DFT results

| formula | symmetry | case | theory | calculated band gap [eV] |
|---|---|---|---|---|
| VMo$_2$TaSe$_8$ | P3m1, no. 156 | ε_[11$\bar{2}$0] = -1.5%, uniaxial | DFT-HSE06 | 0.00 |
| InTe$_2$ | C2/m, no. 12 | - | DFT-HSE06 | 0.00 |
| Y$_3$RuPb$_3$Ge$_2$ | P$\bar{6}$2m, no. 189 | - | DFT-r2SCAN | 0.00 |
| C$_{13}$H$_{10}$N$_4$O$_5$ | C2, no. 5 | (010) in-plane biaxial strain of +1.5% | HSE06+D3 | 2.99 |
| PbTaNbO6 | P-1 | P-1 order with 33% unlike pairs | sX-LDA | 3.77 |
| MoSi$_4$C$_5$ | R3m, no. 160 | (0001) in-plane biaxial strain of -0.5% | GFN1-xTB (tight binding) | 0.00 |
| BaCaAg$_2$As$_2$ | P$\bar{3}$m1, no. 164 | ε_[11$\bar{2}$0] = +1.5%, uniaxial | DFT-PBEsol | 0.00 |
| CdSnBr$_6$ | R$\bar{3}$, no. 148 | same cell size and shape as CdOsBr$_6$ | DFT-HSE06 | 2.07 |
| CuInOTe | P4/nmm, no. 129 | - | DFT (LDA) | 0.00 |
| Bi$_2$InO$_4$F | C2/m, no. 12 | (001) in-plane biaxial strain of -1.6% | DFT-HSE06 | 3.43 |
| PbTi3O7 | P21/m | -3% uniaxial strain along [100] | DFT-HSE06 | 3.28 |
| Ti$_3$SiO | Cmcm, no. 63 | - | DFT-HSE06 | 0.00 |